Computed values

As measured, ZnS (phase not stated) has an electron mass of 0.28 m_e (300 K). At the mBJ level, 15R-ZnS (R3m) shows an electron effective mass of 0.27 m_e.